DFT results

crystal  symmetry  system  method  atomic volume [Å³ per atom]
tetragonal barium titanium tantalum oxide Ba$_2$TiTaO$_6$  P4/mmm  uniaxial [001] strain of +1.6%  PBEsol  13
Ge3Si3N8  R-3m  -1.2% uniaxial strain along [0001]  PBEsol  9
trigonal Cd₄SSeTe₂  P3m1  [0001] axis strained uniaxially by +2%  optB88-vdW  32
cubic strontium lead titanium oxide Sr$_2$PbTiO$_6$  Fm$\bar{3}$m  -  SevenNet-l3i5 (machine-learned potential)  14